amorphous InGaZnO4 generated with a cooling rate of 3 K/ps, O atom (bonded to 2 In and 2 Zn; to 2 In and 1 Zn without the defect; 2.98 Å from the defect) at an O vacancy with one H 3.7 Å away (charge -1; as H on metal; the missing O was bonded to 1 In, 1 Ga and 2 Zn; the metals nearest to the vacant site are Ga at 1.2 Å, Ga at 1.7 Å, Ga at 2.8 Å, Zn at 3.0 Å and In at 3.3 Å) by r2SCAN meta-GGA (remark: such values missed their lab check; a learned potential made the glass; it may ionize in a larger cell; metals trap two of the electrons, and in HSE06 such forms are almost never as stable as charge +1) → ¹⁷O quadrupole coupling constant (C_Q) 2.74 MHz, electric-field-gradient (EFG) asymmetry η 0.57
amorphous Ga-Zn mixed oxide with a molar Ga-to-Zn ratio of 1:1, O atom (bonded to 2 Ga and 2 Zn; 2.71 Å from the defect) at an O vacancy holding one H (charge -1; as H on metal; the missing O was bonded to 2 Ga and 1 Zn; nearest metals Zn at 1.7 Å, Ga at 1.7 Å, Ga at 2.1 Å, Zn at 3.4 Å and Ga at 3.5 Å) by r2SCAN meta-GGA (remark: such values missed their lab check; a learned potential made the glass; metals trap two of the electrons) → ¹⁷O quadrupole coupling constant (C_Q) -2.48 MHz, electric-field-gradient (EFG) asymmetry η 0.54
a-In–Ga–Zn–O with cation ratio In:Ga:Zn = 1:4:1, O atom (bonded to 2 In and 2 Ga; 2.86 Å from the defect) at an O vacancy (charge +2; the missing O was bonded to 1 In, 1 Ga and 1 Zn; nearest metals Ga at 2.4 Å, Zn at 2.6 Å, In at 2.6 Å, Ga at 2.8 Å and Ga at 2.9 Å) by r2SCAN meta-GGA (remark: such values missed their lab check; a learned potential made the glass; the sign means little, as η is near 1) → ¹⁷O quadrupole coupling constant (C_Q) 2.08 MHz, electric-field-gradient (EFG) asymmetry η 0.94
amorphous Ga-Zn mixed oxide with a molar Ga-to-Zn ratio of 5:1, O atom (bonded to 3 Ga and 1 Zn; 3.32 Å from the defect) at an O vacancy (charge +2; the missing O was bonded to 3 Ga; nearest metals Ga at 2.2 Å, Ga at 2.5 Å, Ga at 2.6 Å, Ga at 3.1 Å and Zn at 3.1 Å) by r2SCAN meta-GGA (remark: such values missed their lab check; a learned potential made the glass) → ¹⁷O quadrupole coupling constant (C_Q) 2.90 MHz, electric-field-gradient (EFG) asymmetry η 0.37
amorphous In-Ga mixed oxide with a molar In-to-Ga ratio of 1:1, O atom (bonded to 1 In and 2 Ga; 3.71 Å from the defect) at interstitial H (charge -1; as a hydroxyl; nearest metals In at 2.4 Å, Ga at 2.6 Å, In at 2.8 Å, Ga at 3.1 Å and Ga at 3.3 Å) by HSE06 on r²SCAN geometries (remark: such values missed their lab check; a learned potential made the glass; metals trap two of the electrons, and in HSE06 such forms are almost never as stable as charge +1) → ¹⁷O quadrupole coupling constant (C_Q) 5.23 MHz
amorphous Ga-Zn mixed oxide with a molar Ga-to-Zn ratio of 1:2, O atom (bonded to 1 Ga and 2 Zn at 1.88 to 1.94 Å), non-defective cell, melt-quench realization 7 by LAK on r²SCAN geometries (remark: such values missed their lab check; a learned potential made the glass; the sign means little, as η is near 1) → ¹⁷O quadrupole coupling constant (C_Q) -3.11 MHz
amorphous In-Ga oxide (In:Ga = 1:5), O atom (bonded to 4 Ga; 2.95 Å from the defect) at interstitial H (charge -1; as H on metal; nearest metals Ga at 1.6 Å, Ga at 1.7 Å, Ga at 2.7 Å, Ga at 3.1 Å and Ga at 3.1 Å) by LAK on r²SCAN geometries (remark: such values missed their lab check; a learned potential made the glass; usually not the lowest form at this charge) → ¹⁷O quadrupole coupling constant (C_Q) -2.33 MHz
amorphous In-Ga mixed oxide with a molar In-to-Ga ratio of 2:1, O atom (bonded to 1 In and 2 Ga; 2.50 Å from the defect) at an O vacancy with one H 4.1 Å away (charge -1; as H on metal; the missing O was bonded to 1 In and 2 Ga; the metals nearest to the vacant site are In at 1.6 Å, In at 1.6 Å, In at 2.9 Å, In at 3.2 Å and Ga at 3.5 Å) by HSE06 on r²SCAN geometries (remark: such values missed their lab check; a learned potential made the glass; metals trap two of the electrons, and in HSE06 such forms are almost never as stable as charge +1) → ¹⁷O quadrupole coupling constant (C_Q) 6.22 MHz